{"formula": "reduced-density amorphous InGaZnO4 (ρ = 4.75 g cm⁻³)", "case": "O atom (neighbours In at 2.09 Å (which has 4 O), In at 2.13 Å (4 O), Zn at 2.15 Å (4 O), Zn at 2.16 Å (4 O); 2.55 Å from the defect) at an O vacancy (charge +1; the missing O was bonded to 2 In and 1 Ga; nearest metals Ga at 1.7 Å, In at 2.0 Å, In at 2.3 Å, Ga at 3.3 Å and Zn at 3.8 Å)", "xc": "LAK on r2SCAN geometries", "remark": "not checked against measurements; a learned potential made the glass; this form is never the stable one in HSE06", "¹⁷O Fermi contact term [MHz]": -48.0, "principal ¹⁷O hyperfine coupling constant of smallest magnitude [MHz]": -36.7, "principal ¹⁷O HFCC (middle in magnitude) [MHz]": -37.3, "principal value of A(¹⁷O) with the largest magnitude [MHz]": -70.1}